Computed values

crystal  space group  case  theory  remark  E_form of the lowest-energy stoichiometric antisite pair [eV]
HgSn4S8 (mercury tin sulfide)  No. 166  -  r2SCAN+rVV10  -  0.22
Ba3AlAs3 (barium aluminum arsenide)  No. 64  -  r2SCAN+rVV10  another defect is cheaper  3.42
InSnSe3 (indium tin selenide)  No. 162  elements: metals  r2SCAN+rVV10  -  0.46
Ba2ScAsO6  Fm-3m  elements: metals  PBEsol  -  2.23